Simulation summary

Q: What does RPBE//r²SCAN+rVV10 give for the reaction Hf(OiPr)4* + 4 H* (on O) → Hf vacancy holding 4 H + Hf(OiPr)4(g) at a top Hf atom (originally bonded to 6 O) on clean monoclinic HfO₂(-111) surface (surface area of 1.31 nm² per cell) (remark: not checked against measurements; crowded by its periodic images; the last uptake includes an O atom's return to its site)?
A: The etch product desorption energy is 0.31 eV.

Q: What does rev-vdW-DF2//r²SCAN+rVV10 give for the reaction Ga(OH)2* + F* → Ga vacancy + GaF(OH)2(g) at a top Ga atom (originally bonded to 3 F and 2 O) on fluorinated β-Ga2O3(010), with 11.6 F per nm² (1.37 nm² cell) (remark: not checked against measurements; the surface is metastable, as it has a lower form)?
A: The etch product desorption energy is 4.53 eV.

Task: estimate the r²SCAN+rVV10 result for the reaction LaI* + 2 Cl* → La vacancy + LaCl2I(g) at a top La atom (originally bonded to 8 Cl) on LaCl₃ (10-10) surface (surface area of 1.96 nm² per cell) (remark: not checked against measurements).
Answer: etch product desorption energy 5.00 eV

Task: estimate the HSE06-D3(BJ)//r²SCAN+rVV10 result for the reaction Ga(hfac)* + 2 F* → Ga vacancy + GaF2(hfac)(g) at a top Ga atom (originally bonded to 6 F) on hexacoordinate site on the (01-12) face of GaF₃ (surface area of 2.01 nm² per cell) (remark: not checked against measurements).
Answer: etch product desorption energy 4.00 eV